LAK on r²SCAN geometries gives hexagonal ZnO (P63mc) with Bi substituting for 6.25% of the Zn atoms (2.6×10²¹ cm⁻³) (neutral dopants in a periodic supercell, undoped r2SCAN lattice parameters, without SOC) (remark: not checked against measurements) a mean energy of the Bi p level in the conduction band (above the valence band edge) of 4.15 eV, a bottom of the Bi p level in the conduction band (above the valence band edge) of 3.54 eV, a top of the Bi p level in the conduction band (above the valence band edge) of 4.99 eV, a filling of the Bi p level in the conduction band of 0.0 % and a share on Bi of the Bi p level in the conduction band of 36 %.